DFT results

At the PBEsol ΔSCF on r2SCAN+rVV10 geometries level, a surface Mo atom (bonded to 10 Mo, and to O of the adsorbate; 0.1 Å above the adsorbate-free surface's top heavy atom) beside intact adsorbed SiMe3(OH) on clean (110) surface of molybdenum (adsorbate coverage of 0.89 per nm²) (remark: its lab check passed, but had no case like this) shows a Mo 3d5/2 binding energy (referenced to the Fermi level, calibrated to one measured line) of 227.90 eV and a Mo 3d5/2 binding energy shift relative to the substrate peak of 0.01 eV.